With r2SCAN+rVV10//rev-vdW-DF2, we obtain for the reaction cyclo[CCCH2CH2CCHCH2CH]* → cyclo[CCCH2CH2CCCH2CH]* + H* on Ru(0001) (remark: not checked against measurements) a reaction energy for separately adsorbed reactants and products of -0.47 eV.
Calculations on the reaction O-H* + Ru(EtCp)2 → O-Ru(EtCp)* + EtCpH (Ru(EtCp)2 = bis(ethylcyclopentadienyl)ruthenium) at a full inhibitor layer of butyl(dimethylamino)dimethylsilane (bound by SiMe2(nBu)(NMe2) + H* → SiC6H15* + C2H7N; 2.1 per nm²) on amorphous SiO2 with 4.1 OH per nm² (1.45 nm² cell) with ωB97M-V//r2SCAN+rVV10 (remark: not checked against measurements; one patch of a glass that a learned potential made; the separated products may be too high; the slab has a lower form) yield a reaction energy to the fully separated products, referenced to the separated reactants of 2.33 eV.
With r2SCAN+rVV10//rev-vdW-DF2, we obtain for dissociation of adsorbed N$_{2}$H$_{4}$ into 2 adsorbed NH$_{2}$ on Ir(211) (remark: not checked against measurements) a reaction energy for separately adsorbed reactants and products of -2.56 eV.
With r2SCAN+rVV10//rev-vdW-DF2, we obtain for the bond scission of adsorbed (CH<sub>3</sub>)<sub>3</sub>CN that gives CH<sub>3</sub>C(CH<sub>2</sub>)(CH<sub>3</sub>)N* and H* on molybdenum (110) (remark: not checked against measurements) a reaction energy for separately adsorbed reactants and products of -0.32 eV.